First-principles data

- H-terminated Si(100)-(2×1) (one H per dimer atom), etch step (*O)2(*SiH)SiH + HCl(g) → (*O)(*SiH)SiHCl + *OH (HCl breaking the Si-O back bond; O inserted in two of its back bonds), 1.18 nm² cell: HSE06-D3(BJ)//r²SCAN+rVV10 with a CCSD(T) cluster correction (remark: not checked against measurements) energy change on adsorption of the intact reactant (negative if bound) -0.27 eV, E(product) − E(separated reactants) 0.00 eV